{"formula": "rhombohedral Hf₂CN", "sg": "R-3m", "xc": "PBEsol", "temperature coefficient of resistivity (TCR) due to electron-phonon scattering at room temperature [% per K]": 0.46}
{"formula": "cubic Mg₃CdS₄", "sg": "P-43m", "xc": "r2SCAN", "magnetic moment per atom [μB/atom]": 0.0}